DFT results

Rb₂SrSnTe₄ (space group I4̄2m) by MPB, on r2SCAN with the gap of HSE06 => shortest anomalous-dispersion wavelength λ_min of a waveguide 979 nm
Bi₃(TeO₆)(BO₃) (space group P6₃) by MPB, on r2SCAN with the gap of HSE06 => shortest anomalous-dispersion wavelength λ_min of a waveguide 678 nm
PbTi2SnO6 (space group P4/mmm) by MPB, on r2SCAN with the gap of HSE06 (remark: the shortest wavelength that was tried) => shortest anomalous-dispersion wavelength λ_min of a waveguide 674 nm
geikielite (magnesium titanate), gap: own by MPB, on r2SCAN => shortest anomalous-dispersion wavelength λ_min of a waveguide 726 nm